Computed values

- rhombohedral lithium metaniobate (R3c), Au atom occupying a Nb lattice site: DD-RSH-CAM (remark: this charge state isn't settled) nearest-neighbour Au–O distance, charge state -3 2.10 Å, Au displacement from the ideal lattice site, charge state -3 0.08 Å, nearest-neighbour Au–O distance, charge state -4 2.01 Å, Au displacement from the ideal lattice site, charge state -4 0.91 Å
- α-quartz GeO2 (P3121), Au on Ge's site: HSE06 nearest-neighbour Au–O distance, charge state +3 1.87 Å, Au displacement from the ideal lattice site, charge state +3 1.37 Å, nearest-neighbour Au–O distance, charge state +2 1.88 Å, Au displacement from the ideal lattice site, charge state +2 1.06 Å, nearest-neighbour Au–O distance, charge state +1 1.94 Å, Au displacement from the ideal lattice site, charge state +1 1.27 Å